DFT results

r²SCAN gives FeRh3Ga2 in P4/mmm, No. 123 a λ at the reflectance dip of 660 nm and a reflectance at the dip of 48 %. r²SCAN gives SrMg3Au in P21/m, No. 11 a hyperbolic bandwidth of 0.00 eV and an avg. Im ε_inter for λ from 800 to 2500 nm of 43. r²SCAN+rVV10 gives La5Se5S2 in C2/m, No. 12 a reflectivity (450 nm) of 24 %, a reflectivity (550 nm) of 21 %, a reflectivity (633 nm) of 20 % and a reflectivity (650 nm) of 19 %. r²SCAN+rVV10 gives PuO2(NO3) in Imm2, No. 44 an average QTAIM charge of Pu of 2.51 e, an average QTAIM charge of N of 0.94 e and an average QTAIM charge of O of -0.69 e. HSE gives Cs2RbCdF5 in Immm, No. 71 a computed VBM–CBM gap of 6.17 eV. r²SCAN predicts that Mg2ZnMoO6 in R3, No. 146 has an E_hull of 47 meV atom⁻¹, an atomization energy per atom of 5.13 eV/atom and a density of 4.66 g cm⁻³. HSE predicts that Mg3Cd2O4(OH)2 in P-3m1, No. 164 has a computed VBM–CBM gap of 3.49 eV. r²SCAN+rVV10 gives Ba2US6 in P42/nmc, No. 137 a principal component of the electric field gradient at the barium site of 6.48 ×10²¹ V/m², a barium electric field gradient (EFG) asymmetry parameter of 0.44, a size of the Ba NMR quadrupolar coupling C_Q of 37.0 MHz and a highest nuclear quadrupole resonance frequency of barium of 19.1 MHz.